First-principles data

We ran MACE-MPA-0 (machine-learned potential) on a neutral Cu interstitial in rock-salt magnesium sulfide [Fm-3m] (supercell of 32 atoms, under magnesium-rich conditions) and found that its E_f is 2.2 eV.
We ran r2SCAN+D3(BJ) on a neutral Sn vacancy (next to 6 S) in ordered SnS1.5Te0.5 [P3m1] (relative to the pure elements, supercell of 24 atoms) (remark: doubtful: the cell, or its vacuum, may be too small for this result) and found that its E_f is 3.3 eV.
We ran PET-OMat-S (machine-learned potential) on a neutral Ge vacancy (site 8 of 9) in SnGe3 [Cm] (24-atom cell, Sn-rich) and found that its E_f is 2.1 eV.
We ran PBE on a neutral S vacancy (site 4 of 6) in MgZn5S6 [Cm] (relative to the pure elements, supercell of 36 atoms) and found that its E_f is 3.6 eV.
When a neutral S vacancy in TaMoS2Se2 [P-6m2] (relative to the pure elements, supercell of 24 atoms) is calculated with PET-OMAD-S (machine-learned potential) (remark: doubtful: it includes the strain energy of another functional's geometry), the E_f is 3.2 eV.
When a neutral Hg vacancy in jacutingaite (Pt2HgSe3) (relative to the pure elements, supercell of 36 atoms) is calculated with r²SCAN (remark: doubtful: it includes the strain energy of another functional's geometry), the E_f is 0.7 eV.
We ran PBE on a neutral O interstitial in Ga2Al2N2AsP [P2] (relative to the pure elements, supercell of 32 atoms) and found that its E_f is -1.1 eV.
We ran r²SCAN on a neutral P vacancy (site 3 of 3) in Ga8P3As3Sb2 [Pm] (relative to the pure elements, supercell of 32 atoms) and found that its E_f is 3.3 eV.
We ran optB88-vdW on a neutral Sn vacancy in GeSi2C2Sn [P3m1] (relative to the pure elements, supercell of 24 atoms) (remark: doubtful: it includes the strain energy of another functional's geometry) and found that its E_f is 3.0 eV.
When a neutral Al-on-Ga antisite in Li2GaAlTe4 [I-4] (32-atom cell, from the pure elements) is calculated with AM05 (remark: doubtful: it includes the strain energy of another functional's geometry), the E_f is -0.3 eV.
When neutral P on the Ru site in LaRu2P2 [I4/mmm] (relative to the pure elements, supercell of 25 atoms) is calculated with PET-OMAD-S (machine-learned potential), the E_f is 2.2 eV.
When the neutral As self-interstitial in ordered In0.5Ga0.5As [P3m1] (relative to the pure elements, supercell of 36 atoms) is calculated with r²SCAN, the E_f is 2.4 eV.